Computed values

Within r²SCAN, the C-O pair (CN–ON) in beta-Si3N4 (charge 0, on the N site with 3 Si at 1.73 to 1.74 Å and the N site with 3 Si at 1.73 Å, atom: C with 3 Si at 1.71 to 1.76 Å, part of the defect) is found to have a Bader charge of C (ground state) of -2.75 e.
A C atom (in a molecule with no bond to the surface; bonded to 3 F and C) of intact adsorbed CF3COOH on hydroxylated α-cristobalite SiO2(101) (single silanols, 4.9 OH/nm²) (coverage 0.61 per nm²) was studied in r2SCAN on r2SCAN+rVV10 geometries, where its Bader charge of C (ground state) equals 1.91 e, its Bader charge of C (with the core hole, counting its charge) equals 0.94 e and its adsorbate's gain of Bader electrons with the core hole (which overstates the charge transfer) equals 0.07.
A C atom (in C8H21N2Si; bonded to 3 H and C; one of 6 alike) of reacted SiH2(NHtBu)2 (split into C8H21N2Si (on Si and Ti) and H (on Si)) on pristine (001) facet of C54-type TiSi2 (coverage 0.64 per nm²) was studied in r2SCAN on r2SCAN+rVV10 geometries (remark: the thin slab distorts; the surface is metastable, as it has a lower form; other products may be lower; the hole is probably overscreened in this small cell), where its Bader charge of C (with the core hole, counting its charge) equals -1.14 e and its adsorbate's gain of Bader electrons with the core hole (which overstates the charge transfer) equals 0.56.
As on Si's site in 4H-SiC (P63mc) (4H polytype, charge +1, on the Si site with 4 C at 1.88 to 1.89 Å) was studied in r²SCAN, where its Bader charge of C (mean over 4 atoms 1.9 Å from the defect's centre) equals -2.24 e, its Bader charge of Si (mean over 11 atoms 3.1 Å from the defect's centre) equals 2.74 e and its Bader charge of C (one atom 3.1 Å from the defect's centre) equals -2.73 e.